formula & symmetry & functional & calculated band gap [eV] \\
\hline
Ba$_{2}$BrCuO$_{2}$ & R$\bar{3}$m, no. 166 & HSE & 3.86 \\
AsBF$_{7}$Rb & P$\bar{1}$, no. 2 & HSE & 7.25 \\
BeCO$_{3}$ & P2$_{1}$, no. 4 & r2SCAN+rVV10 & 5.96 \\
CuFSrTe & P4/nmm, no. 129 & HSE & 2.54 \\
AuPbRa$_{2}$ & Fm$\bar{3}$m, no. 225 & r²SCAN & 0.00 \\
Br$_{2}$KO$_{4}$Sb$_{3}$ & Amm2, no. 38 & G0W0 with spin-orbit coupling & 3.18 \\
F$_{4}$K$_{2}$OTe & Cmcm, no. 63 & HSE & 6.41 \\
F$_{3}$RbSn & R3c, no. 161 & HSE & 4.78 \\
BePdS$_{2}$ & P4$_{2}$/mmc, no. 131 & HSE & 1.69 \\
BH$_{4}$Li & P4$_{2}$/mnm, no. 136 & HSE & 6.95 \\
AuLi$_{5}$N$_{2}$ & C2/m, no. 12 & HSE & 1.04 \\
O$_{4}$Rb$_{2}$W & Fd$\bar{3}$m, no. 227 & DD-r2SCANH with spin-orbit coupling & 8.30 \\